Computed values

When CuBiO2 (No. 12) is calculated with r²SCAN shifted to the HSE06 gap, the index of refraction at 6° to the a-axis for a wavelength of 589 nm is 2.41, the 589 nm index of refraction with vibration direction nearly normal to (001) is 2.48 and the refractive index for 589 nm light polarised parallel to the b-axis is 2.58.
We ran r²SCAN+U shifted to the HSE06 gap on Ca2Cr(PO4)2·2H2O (No. 2) and found that its index of refraction at 41° to the a-axis for a wavelength of 589 nm is 1.63, its 589 nm refractive index for polarization 45° off the c-axis is 1.65 and its index of refraction at 49° to the a-axis for a wavelength of 589 nm is 1.67.
When ZnLaPO (No. 129) is calculated with r²SCAN shifted to the HSE06 gap, the ordinary-ray index of refraction at a wavelength of 589 nm is 3.17 and the n (E ∥ c, λ = 589 nm) is 2.89.
When K3S3O11H (No. 14) is calculated with r²SCAN shifted to the HSE06 gap, the 589 nm index of refraction with vibration direction nearly normal to (001) is 1.53, the index of refraction at 3° to the a-axis for a wavelength of 589 nm is 1.54 and the refractive index for 589 nm light polarised parallel to the b-axis is 1.55.
When Ca3CoSe4O12 (No. 88) is calculated with r²SCAN+U shifted to the HSE06 gap, the ordinary-ray index of refraction at a wavelength of 589 nm is 1.77 and the n (E ∥ c, λ = 589 nm) is 1.76.
We ran r²SCAN shifted to the HSE06 gap on Cd2BiK3O6 (No. 12) and found that its refractive index n for 589 nm light polarised normal to (001) is 1.96, its refractive index for 589 nm light polarised parallel to the b-axis is 2.05 and its refractive index for 589 nm light polarised parallel to the a-axis is 2.05.
We ran r²SCAN shifted to the HSE06 gap on Y4Ga2O9 (Pbcn) and found that its refractive index for 589 nm light polarised parallel to the a-axis is 1.87, its refractive index for 589 nm light polarised parallel to the b-axis is 1.91 and its n (E ∥ c, λ = 589 nm) is 1.91.
When ordered Ba0.5Sr0.5Te2 (No. 125) is calculated with r²SCAN+rVV10 shifted to the HSE06 gap, the ordinary-ray index of refraction at a wavelength of 589 nm is 3.99 and the n (E ∥ c, λ = 589 nm) is 2.73.
We ran r²SCAN+rVV10 shifted to the HSE06 gap on BiInCl6 (C2) and found that its 589 nm index of refraction with vibration direction nearly normal to (001) is 1.97, its index of refraction at 3° to the a-axis for a wavelength of 589 nm is 2.03 and its refractive index for 589 nm light polarised parallel to the b-axis is 2.03.
When MnCaKCl6 (No. 15) is calculated with r²SCAN+U+rVV10 shifted to the HSE06 gap, the index of refraction at 36° to the a-axis for a wavelength of 589 nm is 1.64, the 589 nm refractive index for polarization 39° off the c-axis is 1.86 and the refractive index for 589 nm light polarised parallel to the b-axis is 1.91.
When K4P2S6·4H2O (No. 14) is calculated with r²SCAN shifted to the HSE06 gap, the 589 nm index of refraction with vibration direction nearly normal to (001) is 1.87, the refractive index for 589 nm light polarised parallel to the b-axis is 1.94 and the index of refraction at 7° to the a-axis for a wavelength of 589 nm is 1.95.
We ran r²SCAN+rVV10 shifted to the HSE06 gap on Ba2BeP2 (Ibam) and found that its refractive index for 589 nm light polarised parallel to the a-axis is 3.32, its refractive index for 589 nm light polarised parallel to the b-axis is 3.38 and its n (E ∥ c, λ = 589 nm) is 3.56.
When NpCa2Na2O6 (No. 12) is calculated with r²SCAN shifted to the HSE06 gap, the refractive index n for 589 nm light polarised normal to (001) is 1.76, the refractive index for 589 nm light polarised parallel to the a-axis is 1.85 and the refractive index for 589 nm light polarised parallel to the b-axis is 1.89.
When Ru2O3F3 (No. 148) is calculated with r²SCAN shifted to the HSE06 gap, the ordinary-ray index of refraction at a wavelength of 589 nm is 4.47 and the n (E ∥ c, λ = 589 nm) is 2.96.
We ran r²SCAN+rVV10 shifted to the HSE06 gap on Mo2WTe2Se4 (No. 156) and found that its ordinary-ray index of refraction at a wavelength of 589 nm is 4.64 and its n (E ∥ c, λ = 589 nm) is 3.56.
When RuAsP (Pmn21) is calculated with r²SCAN shifted to the HSE06 gap, the refractive index for 589 nm light polarised parallel to the a-axis is 4.53, the refractive index for 589 nm light polarised parallel to the b-axis is 5.35 and the n (E ∥ c, λ = 589 nm) is 5.02.
When TaInLi4O6 (No. 5) is calculated with r²SCAN shifted to the HSE06 gap, the refractive index n for 589 nm light polarised normal to (001) is 1.90, the refractive index for 589 nm light polarised parallel to the b-axis is 1.96 and the refractive index for 589 nm light polarised parallel to the a-axis is 1.97.
We ran r²SCAN shifted to the HSE06 gap on ScCuPbSe2S (No. 63) and found that its refractive index for 589 nm light polarised parallel to the a-axis is 3.70, its refractive index for 589 nm light polarised parallel to the b-axis is 3.59 and its n (E ∥ c, λ = 589 nm) is 3.75.
When Zr6CI14 (No. 64) is calculated with r²SCAN+rVV10 shifted to the HSE06 gap, the refractive index for 589 nm light polarised parallel to the a-axis is 3.74, the refractive index for 589 nm light polarised parallel to the b-axis is 3.21 and the n (E ∥ c, λ = 589 nm) is 3.72.
When C2H5BrN6PbS (P21/c) is calculated with r²SCAN shifted to the HSE06 gap + spin-orbit coupling, the 589 nm refractive index for polarization 17° off the c-axis is 2.03, the refractive index for 589 nm light polarised parallel to the b-axis is 2.10 and the index of refraction at 33° to the a-axis for a wavelength of 589 nm is 2.12.
We ran r²SCAN shifted to the HSE06 gap on AgNaCsH3 (No. 11) and found that its 589 nm refractive index for polarization 44° off the c-axis is 1.89, its index of refraction at 19° to the a-axis for a wavelength of 589 nm is 1.99 and its refractive index for 589 nm light polarised parallel to the b-axis is 2.11.
We ran r²SCAN+U shifted to the HSE06 gap on TiCr2ZnO6 (No. 146) and found that its ordinary-ray index of refraction at a wavelength of 589 nm is 2.31 and its n (E ∥ c, λ = 589 nm) is 2.25.
We ran r²SCAN shifted to the HSE06 gap on Ca2Cd3O5 (C2/m) and found that its refractive index at 589 nm nearly parallel to a* is 2.14, its refractive index for 589 nm light polarised parallel to the b-axis is 2.15 and its 589 nm refractive index for polarization 4° off the c-axis is 2.15.
We ran r²SCAN+U shifted to the HSE06 gap on VFr3OF5 (No. 107) and found that its ordinary-ray index of refraction at a wavelength of 589 nm is 1.59 and its n (E ∥ c, λ = 589 nm) is 1.70.